TmH3 (P63/mmc): theory against experiment

Lattice constant c: experiment: 6.489 Å (LaF3 type (tysonite)) | calculated: DFT (PBEsol) 6.403 Å
Lattice constant a: experiment: 3.599 Å (LaF3 type (tysonite)) | calculated: DFT (PBEsol) 3.561 Å